r2SCAN meta-GGA gives half-Heusler ScPtSb (F-43m) a calculated density of 9.38 g/cm^3, a formation energy with respect to competing phases of -265 meV/atom and a cohesion energy of 5.37 eV per atom.
r²SCAN0 gives Ca₇SnTe₈F₄₈ (R3m, #160) a calculated density of 3.15 g/cm^3 and a formation energy with respect to competing phases of 129 meV/atom.
r2SCAN meta-GGA gives TiSnF6 (P213) a calculated density of 3.60 g/cm^3 and a cohesion energy of 4.84 eV per atom.
r²SCAN+rVV10 predicts that AgGaP₂S₆ (P-31c, #163) has a calculated density of 3.50 g/cm^3, a formation energy with respect to competing phases of 19 meV/atom and a cohesion energy of 3.57 eV per atom.
r2SCAN meta-GGA gives Pb₂GaTaO₆ (R3, #146) a calculated density of 10.01 g/cm^3 and a cohesion energy of 5.47 eV per atom.
r2SCAN meta-GGA gives CaYSi₂ (Amm2, #38) a calculated density of 3.42 g/cm^3, a formation energy with respect to competing phases of 41 meV/atom, a cohesion energy of 4.60 eV per atom and an electronic density of states at the Fermi level N(E_F) of 0.55 per eV per atom.
r²SCAN+rVV10 predicts that Ba3Ni2C6 (R-3m) has a calculated density of 4.52 g/cm^3, a cohesion energy of 5.68 eV per atom and an electronic density of states at the Fermi level N(E_F) of 0.474 per eV per atom.
r²SCAN+rVV10 predicts that Li₂SrGeTe₄ (I-42m, #121) has a calculated density of 4.72 g/cm^3 and a cohesion energy of 3.37 eV per atom.